First-principles data

Ag3CuCl8 (space group R-3m)
functional: DFT (r2SCAN)
volume: 21.3 Å³/atom